{"formula": "Hf0.5Zr0.5O2 (polar orthorhombic, Pca2_1) co-doped with Gd on 6.25% and Ti on 3.12% of cation sites, with charge-compensating vacancies on 1.56% of the O sublattice", "case": "relaxed lattice parameters and positions (zero stress), one Zr15Hf14Gd2TiO63 SQS, no configurational averaging", "xc": "r²SCAN+rVV10", "ECN(Ti)": 5.6, "d_mean(Ti), bond length [angstrom]": 1.987, "ECN(O)": 3.4, "d_mean(O), bond length [angstrom]": 2.136}
{"formula": "tetragonal (P42/nmc) HfO2 doped with 9.38 at.% Ti (cation basis)", "case": "relaxed lattice parameters and positions (zero stress), one Hf29Ti3O64 SQS, no configurational averaging", "xc": "r²SCAN+rVV10", "remark": "the tetragonal cell is distorted, and is tetragonal only on average", "ECN(Ti)": 4.4, "d_mean(Ti), bond length [angstrom]": 1.884, "ECN(Hf)": 6.5, "d_mean(Hf), bond length [angstrom]": 2.126, "ECN(O)": 3.1, "d_mean(O), bond length [angstrom]": 2.097}
{"formula": "rutile TiO2 with 2 Ga_Ti and 1 V_O per 8-f.u. cell", "case": "most stable configuration found, (101)-oriented film pseudomorphic on SnO2, P1 symmetry", "xc": "r²SCAN+rVV10", "remark": "not checked against measurements; for one orientation of the dopants", "effective co-ordination number of titanium": 5.2, "maximum atomic displacement of Ti relative to its ideal position [angstrom]": 0.34, "maximum atomic displacement of O relative to its ideal position [angstrom]": 0.25}
{"formula": "Mg-Ti codoped zincblende Al0.67Sc0.33N with 8.33% and 8.33% of the cations replaced, respectively", "case": "relaxed lattice parameters and positions (zero stress), one Al24Sc16Ti4Mg4N48 SQS, no configurational averaging", "xc": "r²SCAN+rVV10", "ECN(Ti)": 3.9, "d_mean(Ti), bond length [angstrom]": 1.923, "ECN(N)": 3.8, "d_mean(N), bond length [angstrom]": 1.965}
{"formula": "monoclinic P21/c ZrO2 doped with 6.25% Ti on the cation sites", "case": "Zr30Ti2O64 SQS supercell, one configuration, matched to the polar phase's (111) plane at +3% biaxial strain, own lowest-energy orientation", "xc": "r²SCAN+rVV10", "ECN(Ti)": 5.9, "d_mean(Ti), bond length [angstrom]": 2.021, "ECN(Zr)": 6.7, "d_mean(Zr), bond length [angstrom]": 2.143, "ECN(O)": 3.4, "d_mean(O), bond length [angstrom]": 2.132}
{"formula": "RP-type layered perovskite Ba2TiO4", "case": "(001) film at 0% biaxial strain, space group Fmm2", "xc": "r²SCAN+rVV10", "remark": "not checked against measurements", "effective co-ordination number of titanium": 5.8, "maximum atomic displacement of Ti relative to its ideal position [angstrom]": 0.09, "maximum atomic displacement of O relative to its ideal position [angstrom]": 0.08}
{"formula": "perovskite modification of BaTiO3", "case": "(001) epi layer, fully strained to SrRuO3, sp. gr. P4mm", "xc": "r²SCAN+rVV10", "remark": "not checked against measurements", "effective co-ordination number of titanium": 5.1, "maximum atomic displacement of Ti relative to its ideal position [angstrom]": 0.21, "maximum atomic displacement of O relative to its ideal position [angstrom]": 0.05}
{"formula": "RP-type layered perovskite Sr2TiO4", "case": "(001) epitaxial film at a biaxial misfit strain of +2%, I4/mmm phase", "xc": "r²SCAN+rVV10", "remark": "not checked against measurements", "effective co-ordination number of titanium": 6, "maximum atomic displacement of Ti relative to its ideal position [angstrom]": 0.00, "maximum atomic displacement of O relative to its ideal position [angstrom]": 0.04}
{"formula": "monoclinic P21/c Hf0.5Zr0.5O2 doped with 6.25% Ti on the cation sites", "case": "Hf15Zr15Ti2O64 SQS supercell, one configuration, matched to the polar phase's (001) plane at -1% biaxial strain, own lowest-energy orientation", "xc": "r²SCAN+rVV10", "ECN(Ti)": 5.9, "d_mean(Ti), bond length [angstrom]": 2.009, "ECN(Hf)": 6.7, "d_mean(Hf), bond length [angstrom]": 2.118, "ECN(Zr)": 6.7, "d_mean(Zr), bond length [angstrom]": 2.128}
{"formula": "rutile TiO2 with 2 Al_Ti and 1 V_O per 8-f.u. cell", "case": "lowest-energy arrangement considered, 0% biaxial epitaxial strain, (100) film, space group Cm, No. 8", "xc": "r²SCAN+rVV10", "remark": "not checked against measurements", "effective co-ordination number of titanium": 5.4, "maximum atomic displacement of Ti relative to its ideal position [angstrom]": 0.44, "maximum atomic displacement of O relative to its ideal position [angstrom]": 0.28}
{"formula": "Ti:HfO2 in the non-polar Pbcn phase, 25% Ti on cation sites", "case": "relaxed lattice parameters and positions (zero stress), one Hf24Ti8O64 SQS, no configurational averaging", "xc": "r²SCAN+rVV10", "ECN(Ti)": 5.5, "d_mean(Ti), bond length [angstrom]": 1.960, "ECN(Hf)": 5.8, "d_mean(Hf), bond length [angstrom]": 2.073, "ECN(O)": 2.8, "d_mean(O), bond length [angstrom]": 2.040}
{"formula": "anatase TiO2 with 4 Ti replaced by Hf in a supercell of 8 formula units", "case": "one SQS realization, zero-stress geometry, s.g. P21", "xc": "r²SCAN+rVV10", "remark": "not checked against measurements", "effective co-ordination number of titanium": 5.9, "maximum atomic displacement of Ti relative to its ideal position [angstrom]": 0.11, "maximum atomic displacement of O relative to its ideal position [angstrom]": 0.16}